Calculated properties

A Rh(Al) center in rhombohedral LaAlO3 in No. 167 was studied in DFT (r2SCAN) (remark: this charge state isn't settled), where its Bader charge of the Rh atom (defect charge +4) equals 1.85 e, its Bader charge of the Rh atom (defect charge +3) equals 1.88 e, its Bader charge of the Rh atom (defect charge +2) equals 1.82 e, its Bader charge of the Rh atom (defect charge +1) equals 1.63 e, its Bader charge of the Rh atom (defect charge 0) equals 1.37 e and its Bader charge of the Rh atom (defect charge -1) equals 1.05 e.